Calculated properties

dissociation of gaseous SbH2(SiH3)⁻ into SbH2 and SiH3⁻; ωB97M-V//ωB97X-D3(BJ) (remark: not checked against measurements; the ion is at best metastable); dissociation energy at 0 K: 0.88 eV
Y-doped wurtzite Al0.75Sc0.25N with Y on 16.7% of cation sites, (0001) epitaxial film, -1% biaxial strain, alloy modeled by one Al28Sc12Y8N48 SQS; HSE06 on r2SCAN+rVV10 geometries (remark: this method missed its lab check); calculated band gap (counting any defect levels): 4.22 eV
In-Ga-Zn oxide (amorphous, 2:2:1 metal atomic ratio), O atom (bonded to 1 In, 2 Ga and 1 Zn; 3.64 Å from the defect) at interstitial H (charge -1; as a hydroxyl; nearest metals Ga at 2.3 Å, In at 2.7 Å, Ga at 2.9 Å, In at 2.9 Å and Ga at 2.9 Å); LAK on r2SCAN geometries (remark: such values missed their lab check; a learned potential made the glass; metals trap two of the electrons, and in HSE06 such forms are almost never as stable as charge +1); quadrupole coupling C_Q of ¹⁷O: 3.41 MHz
Al2RhLi (Fm-3m); r2SCAN with spin–orbit coupling (remark: not checked against measurements); squared Drude plasma energy: 53.2 eV²
gaseous Zr(OEt)4, name: tetraethoxozirconium; binary-encounter-Bethe (BEB) theory on Hartree-Fock orbitals with an ωB97M-V threshold (remark: not checked against measurements; Hartree-Fock's electronic state may differ from DFT's); total electron-impact ionization cross section at 10 eV: 0.160 Å²; total electron-impact ionization cross section at 12 eV: 0.876 Å²; total electron-impact ionization cross section at 15 eV: 3.19 Å²; total electron-impact ionization cross section at 20 eV: 9.49 Å²; total electron-impact ionization cross section at 30 eV: 19.6 Å²; total electron-impact ionization cross section at 50 eV: 28.8 Å²
gas-phase reaction RhCp(CO)2 → RhCp(CO) + CO; PBE0-D3(BJ); Rh-C distance to the leaving ligand in the reactant: 1.846 Å; total Wiberg-Mayer bond order to the leaving ligand: 1.02; relaxed force constant of the bond that breaks: 335 N/m; Bader charge on the leaving ligand in the reactant: -0.14 e; electronic dissociation energy to unrelaxed fragments: 256 kJ/mol
bare (110) face of NiAl, I atom (bonded to 2 Ni and Al of the surface; one of 3 alike) of reacted SiI4 (split into Si (on Al and Ni) and 4 × I (on Al and Ni)), adsorbate coverage of 1.08 per nm²; r2SCAN ΔSCF on r2SCAN+rVV10 geometries (remark: not checked against measurements; other products may be lower); core-level I 3d5/2 binding-energy shift (relative to I bonded to Si in gaseous SiI4, after adding the adsorbate-free surface's work function): -1.77 eV; initial-state part of the I 3d5/2 shift (relative to I bonded to Si in gaseous SiI4, after adding the adsorbate-free surface's work function): 0.88 eV; final-state (screening) part of the I 3d5/2 shift (relative to I bonded to Si in gaseous SiI4, after adding the adsorbate-free surface's work function): -2.65 eV
amorphous indium gallium oxide with an atomic In:Ga ratio of 1:1, O atom (bonded to 2 In and 2 Ga at 2.01 to 2.18 Å), melt-quench model no. 1, without defects; LAK on r2SCAN geometries (remark: such values missed their lab check; a learned potential made the glass; the sign means little, as η is near 1); quadrupole coupling C_Q of ¹⁷O: 2.58 MHz
the reaction Rh(EtCp)(chd)(g) → Rh(s) + 35/4 C(s) + 17/4 CH4(g), chd: 1,3-cyclohexadiene; RPBE//rev-vdW-DF2 (remark: this method missed its lab check, putting depositions too far uphill); electronic reaction energy: -4.25 eV; reaction free energy with each gas at 1 bar (200 °C): -6.39 eV; reaction free energy with each gas at 1 bar (300 °C): -6.79 eV; reaction free energy with each gas at 1 bar (400 °C): -7.17 eV
coherent epitaxial Ni film on Ti(0001); r2SCAN+rVV10 (remark: this method missed its lab check on wetting; the slab's magnetism may be an artefact); energy per atom to add monolayer 1 from the unstrained bulk metal (negative if it wets): -0.13 eV; energy per atom to add monolayer 2 from the unstrained bulk metal: 0.76 eV; energy per atom to add monolayer 3 from the unstrained bulk metal: 0.56 eV; change in surface energy from the first monolayer, against the bulk metal: -0.28 J/m²; binding energy per atom of the first monolayer against free atoms (positive if bound): 4.98 eV; energy per atom to bury the first monolayer under the substrate's top layer: 0.14 eV
diamond cubic Si (Fd-3m), Zn on Si's site, charge 0, spin 1, about C3v symmetry, nucleus: Si with 4 Si at 2.35 to 2.36 Å, 6.01 Å from the atom with the most spin, mean of 3 alike; hybrid DFT (HSE06) (remark: the ground state is unsure; sensitive to the k-mesh; the isotropic part lacks core polarization); principal ²⁹Si hyperfine value (smallest in size): -2.00 MHz; principal ²⁹Si hyperfine value (middle in size): -2.11 MHz; principal ²⁹Si hyperfine value (largest in size): -7.23 MHz
H2O* → OH* + H* on the Si-terminated NiSi2(111) surface; r2SCAN+rVV10//rev-vdW-DF2 (remark: the same calculation in rev-vdW-DF2 missed its lab check); activation barrier from the adsorbed reactant: 0.49 eV; energy of the transition state relative to the gas-phase reactant: 0.14 eV
isolated Co atom on unsupported graphene with a 21.8° tilt GB made up of five- and seven-membered rings; rev-vdW-DF2 on r2SCAN+rVV10 geometries (remark: the same calculation in r2SCAN+rVV10 missed its lab check); binding energy (at its deepest site, against the free atom, positive if bound): 1.26 eV; energy relative to the free atom (at the transition state for passing through): 2.22 eV; energy relative to an adatom on the pristine sheet (at its deepest site): -0.48 eV; energy relative to an adatom on the pristine sheet (at the transition state for passing through): 3.00 eV
ZrLiSe2 (P-3m1), r2SCAN-relaxed structure; hybrid DFT (HSE06) (remark: the lattice has imaginary phonons at 295 K in one or more functionals); mean Fermi velocity: 6.86 ×10⁵ m/s
bare TiO2 anatase (101) surface, Mo atom (in ClMoO2; bonded to 2 O and Cl, and to O of the surface) of the adsorbed product of the step MoO2Cl2 → MoO2Cl* + Cl*, adsorbate coverage of 0.86 per nm²; r2SCAN on r2SCAN+rVV10 geometries (remark: the product may have lower forms); Bader charge of Mo (ground state): 2.58 e
a-SiO2/a-InGaZnO4 interface with a nearby oxygen vacancy, 6.4 Å into the amorphous InGaZnO4 from interface 1, total charge +1, reaction: H in the O vacancy → the vacancy + H on a nearby anion; hybrid DFT (HSE06) (remark: one path at one site in one model; not checked against measurements); forward barrier: 1.13 eV; reverse barrier: 1.05 eV; reaction energy (final less initial state): 0.09 eV
an isolated pair of neutral As and Te atoms, lowest electronic state found, head-on collision, by centre-of-mass energy; scalar-relativistic CCSD(T) (remark: not checked against measurements); distance of closest approach (at 1 eV): 1.896 Å; distance of closest approach (at 3 eV): 1.822 Å; distance of closest approach (at 10 eV): 1.660 Å; distance of closest approach (at 30 eV): 1.442 Å; distance of closest approach (at 100 eV): 1.155 Å; distance of closest approach (at 300 eV): 0.909 Å
W(OH)(ads) → W(ads) + OH(ads) on W(110); RPBE//rev-vdW-DF2; activation barrier from the adsorbed reactant: 1.07 eV
tetragonal (P42/nmc) Hf0.5Zr0.5O2 with Ge on 9.38% of the cation sites, stress-free, one quasi-random Zr15Hf14Ge3O64 cell; DFT (PBEsol) (remark: the same calculation in r2SCAN+rVV10 missed its lab check; functionals disagree widely); mean static permittivity (at fixed strain): 49.5; lowest principal static permittivity (at fixed strain): 19.8; middle principal static permittivity (at fixed strain): 50.5; highest principal static permittivity (at fixed strain): 78.2
the third transition state in the aqueous cleavage of the Si-N bond of Si(NH2)3-NH2 (a cluster model of silicon nitride) by acid hydrolysis with H3O⁺, 3 further explicit waters, etchant at 1 mol/L, associative path; at this point: Si-N breaks; B3LYP-D4/C-PCM; Si-N distance (bond to the leaving group): 3.105 Å; magnitude of the imaginary frequency: 82 cm-1
bare (100) face of TiN, GaCl3 adsorbed, in-plane cell area 1.16 nm²; RPBE//r2SCAN+rVV10 (remark: not checked against measurements; the adsorbed molecule has a nearly broken bond); molecular adsorption energy (negative if bound): -2.06 eV
isolated slab with 6 metal-atom layers built from bulk P42/nmc Hf0.5Zr0.5O2 in the (001) orientation, Miller indices referred to a 3.6 × 3.6 × 5.2 Å cell, alternating Hf and Zr planes, 1 H2O adsorbed per 26 Å² cell on each surface; r2SCAN+rVV10 (remark: not checked against measurements; the film left that phase as it relaxed, and what it became depends on the search; sensitive to the arrangement of H); mean cation Bader charge in cation layer 1 (counted from the face with the higher vacuum level): 2.65 e; mean cation Bader charge in cation layer 2 (counted from the face with the higher vacuum level): 2.67 e; mean cation Bader charge in cation layer 3 (counted from the face with the higher vacuum level): 2.67 e; mean cation Bader charge in cation layer 4 (counted from the face with the higher vacuum level): 2.67 e; mean cation Bader charge in cation layer 5 (counted from the face with the higher vacuum level): 2.67 e; mean cation Bader charge in cation layer 6 (counted from the face with the higher vacuum level): 2.65 e
NiAs-type NiBi (P63/mmc), r2SCAN structure; HSE06 + Boltzmann transport with a constant mean free path (remark: the same calculation in r2SCAN missed its lab check); apparent carrier density from the size of the mean Hall coefficient at 295 K: 5.99 ×10²² cm⁻³; Hall mobility at 295 K per nm of mean free path: 1.09 cm²/(V s)
the reaction Mo(NH)(PF3)3* → MoN(PF3)3* + H* on Mo/N-terminated β-Mo2N(001); r2SCAN+rVV10//rev-vdW-DF2 (remark: this method puts whole depositions too far uphill; the program warned about an electronic state); reaction energy (each species adsorbed separately): 0.34 eV